Computed values

formula & case & method & remark & result \\
\hline
amorphous Ga-Zn oxide (Ga:Zn = 2:1) & Zn atom (bonded to 4 O; 2.63 Å from the defect) at interstitial H (charge -1; as H on metal; nearest metals Ga at 1.6 Å, Ga at 2.5 Å, Zn at 2.6 Å, Ga at 2.9 Å and Ga at 3.1 Å) & DFT-r2SCAN & such values missed their lab check; a learned potential made the glass; usually not the lowest form at this charge & ⁶⁷Zn quadrupolar coupling constant C_Q 11.3 MHz; EFG asymmetry parameter η 0.27 \\
amorphous oxide of In and Zn in the atomic ratio 1:3 & Zn atom (bonded to 4 O; 3.48 Å from the defect) at an O vacancy (charge +2; the missing O was bonded to 1 In and 3 Zn; nearest metals Zn at 2.1 Å, Zn at 2.1 Å, In at 2.5 Å, Zn at 2.8 Å and In at 3.3 Å) & HSE06 on r2SCAN geometries & such values missed their lab check; a learned potential made the glass; the sign means little, as η is near 1 & ⁶⁷Zn quadrupolar coupling constant C_Q -17.4 MHz \\
amorphous Ga-Zn oxide (Ga:Zn = 1:2) & Zn atom (bonded to 3 O; to 4 O without the defect; 3.94 Å from the defect) at an O vacancy (charge +2; the missing O was bonded to 3 Zn; nearest metals Zn at 2.1 Å, Zn at 2.7 Å, Zn at 2.7 Å, Ga at 3.2 Å and Zn at 3.3 Å) & DFT-r2SCAN & such values missed their lab check; a learned potential made the glass; includes a lasting rearrangement of the glass & ⁶⁷Zn quadrupolar coupling constant C_Q 47.9 MHz; EFG asymmetry parameter η 0.60 \\
amorphous Ga-Zn oxide (Ga:Zn = 1:1) & Zn atom (bonded to 4 O at 1.90 to 2.03 Å), defect-free, quenched sample 5 & DFT-r2SCAN & such values missed their lab check; a learned potential made the glass & ⁶⁷Zn quadrupolar coupling constant C_Q 26.1 MHz; EFG asymmetry parameter η 0.38 \\
amorphous In-Zn oxide (In:Zn = 2:1) & Zn atom (bonded to 4 O; 3.49 Å from the defect) at interstitial H (charge +1; as a hydroxyl; nearest metals Zn at 2.4 Å, In at 2.6 Å, In at 2.8 Å, In at 2.8 Å and In at 3.4 Å) & HSE06 on r2SCAN geometries & such values missed their lab check; a learned potential made the glass; includes a lasting rearrangement of the glass & ⁶⁷Zn quadrupolar coupling constant C_Q 25.4 MHz \\
amorphous oxide of In and Zn in the atomic ratio 1:2 & Zn atom (bonded to 4 O and 1 H; to 4 O without the defect; 1.79 Å from the defect) at interstitial H (charge -1; as H on metal; nearest metals Zn at 1.6 Å, Zn at 1.8 Å, Zn at 2.5 Å, In at 2.9 Å and Zn at 3.3 Å) & DFT-r2SCAN & such values missed their lab check; a learned potential made the glass; usually not the lowest form at this charge & ⁶⁷Zn quadrupolar coupling constant C_Q 20.5 MHz; EFG asymmetry parameter η 0.71 \\
amorphous oxide with a metal composition of In:Ga:Zn = 1:3:6 & Zn atom (bonded to 4 O; 2.84 Å from the defect) at interstitial H (charge +1; as a hydroxyl; nearest metals Zn at 2.3 Å, Zn at 2.4 Å, Zn at 2.5 Å, Ga at 2.8 Å and Zn at 2.8 Å) & DFT-r2SCAN & such values missed their lab check; a learned potential made the glass & ⁶⁷Zn quadrupolar coupling constant C_Q -16.9 MHz; EFG asymmetry parameter η 0.12 \\
amorphous In-Ga-Zn oxide (In:Ga:Zn = 1:1:2) & Zn atom (bonded to 3 O; to 4 O without the defect; 1.92 Å from the defect) at an O vacancy (charge 0; the missing O was bonded to 1 In, 1 Ga and 2 Zn; nearest metals Zn at 1.8 Å, In at 1.9 Å, Zn at 1.9 Å, Ga at 2.5 Å and Zn at 3.4 Å) & DFT-r2SCAN & such values missed their lab check; a learned potential made the glass & ⁶⁷Zn quadrupolar coupling constant C_Q -18.6 MHz; EFG asymmetry parameter η 0.37 \\
amorphous oxide with a metal composition of In:Ga:Zn = 2:3:1 & Zn atom (bonded to 5 O; to 4 O without the defect; 3.43 Å from the defect) at an O vacancy with one H 2.9 Å away (charge -1; as H on metal; the missing O was bonded to 2 In and 2 Ga; the metals nearest to the vacant site are Zn at 0.9 Å, In at 2.2 Å, In at 2.4 Å, Ga at 2.6 Å and Zn at 3.4 Å) & LAK on r2SCAN geometries & such values missed their lab check; a learned potential made the glass; metals trap two of the electrons, and in HSE06 such forms are almost never as stable as charge +1 & ⁶⁷Zn quadrupolar coupling constant C_Q -23.7 MHz \\
amorphous oxide of In and Zn in the atomic ratio 1:5 & Zn atom (bonded to 4 O; 3.10 Å from the defect) at interstitial H (charge -1; as a hydroxyl; nearest metals Zn at 2.5 Å, Zn at 2.5 Å, Zn at 2.5 Å, Zn at 2.6 Å and Zn at 3.1 Å) & DFT-r2SCAN & such values missed their lab check; a learned potential made the glass; it may ionize in a larger cell; metals trap two of the electrons, and in HSE06 such forms are almost never as stable as charge +1 & ⁶⁷Zn quadrupolar coupling constant C_Q 15.1 MHz; EFG asymmetry parameter η 0.67 \\
amorphous In-Ga-Zn oxide (In:Ga:Zn = 2:1:3) & Zn atom (bonded to 4 O; to 5 O without the defect; 2.31 Å from the defect) at an O vacancy (charge 0; the missing O was bonded to 2 In and 1 Zn; nearest metals In at 2.0 Å, Zn at 2.3 Å, In at 2.6 Å, Zn at 2.6 Å and In at 3.0 Å) & HSE06 on r2SCAN geometries & such values missed their lab check; a learned potential made the glass; it may ionize in a larger cell & ⁶⁷Zn quadrupolar coupling constant C_Q -22.0 MHz \\